DFT results

1. hexagonal-diamond germanium [P6_3/mmc, No. 194], -0.75% uniaxial strain along [11-20]: GFN1-xTB (tight binding) strain energy per atom 0.400 meV/atom, uniaxial stress σ (positive in tension) -0.694 GPa
2. normal spinel magnesium aluminate, -1% biaxial strain in the (001) plane: rigid-ion Morse (force field) strain energy per atom 1.222 meV/atom, average of the two in-plane principal stresses (tension taken as positive) -2.130 GPa
3. orthorhombic CFTSe [Fmm2, No. 42], -1.6% biaxial strain in the (100) plane: MACE-MPA-0 (machine-learned potential) strain energy per atom 3.272 meV/atom, average of the two in-plane principal stresses (tension taken as positive) -1.391 GPa
4. tetragonal BaCaO6Ti2 [P4/mmm, No. 123], +2% uniaxial strain along [001]: rigid-ion Morse (force field) strain energy per atom 2.418 meV/atom, uniaxial stress σ (positive in tension) 3.111 GPa